Calculated properties

bare β-Si3N4(0001), surface Si atom (bonded to 3 N, and to C of the adsorbate; 0.3 Å below the adsorbate-free surface's top heavy atom) beside reacted acetylacetone (enol) (split into C5H7O2 (on N and Si) and H (on N)), coverage 0.67 per nm² by r2SCAN+rVV10 (remark: the surface is metastable, as it has a lower form; other products may be lower) → Si-N bond length (min) 1.71 Å, distance from Si to its farthest bonded N neighbor 1.79 Å, interatomic distance of the Si-C bond (substrate to adsorbate) 1.89 Å